DFT results

Calculations on K₃Tm₂BiTe₆ in C2/m, no. 12 with r2SCAN+rVV10 yield a me* of 1.00 m₀.

Calculations on Y₂Ir₃Al₅ in Cmc2₁, no. 36 with DFT-r2SCAN yield a volume per atom of 17.8 Å3/atom.

Calculations on C₈H₁₂Ag₂FeN₄O₂S₂ in P2₁/c, no. 14 with r2SCAN+rVV10 yield a formation enthalpy of -0.06 eV/atom.

With DFT-r2SCAN, we obtain for Ag₂Au₈Ga in C2/m, no. 12 a Fermi-level DOS including spin-orbit effects of 0.28 per eV per atom.

With r2SCAN+rVV10, we obtain for Ba3Zn2Bi4 in C2/m a shear modulus μ of 18.8 GPa, a Young's modulus (Y) of 47.4 GPa, a Poisson ratio (ν) of 0.26, a mass density of 7.29 g/cc, a B of 32.5 GPa and a universal anisotropy of 0.70.

With DFT-r2SCAN, we obtain for Hf(Se₂O₅)(SeO₄) in Cc, no. 9 a me* of 5.10 m₀.

Calculations on Ni₆AlGe in P4/mmm, no. 123 with DFT-r2SCAN yield an unscreened intraband plasma energy of 2.81 eV, a minimum unscreened plasma energy over polarizations of 2.72 eV, a position of the lowest plasmon resonance of 19.08 eV, a plasmonic quality factor −ε1/ε2 at 633 nm of 0.48, a solar-weighted absorptance of an optically thick sample of 33 % and a visible light transmittance of a 10 nm film of 18 %.

Calculations on Li₉Mg₃(PO₄)₄F₃ in P6₃, no. 173 with DFT-r2SCAN yield a computed band gap of 6.55 eV.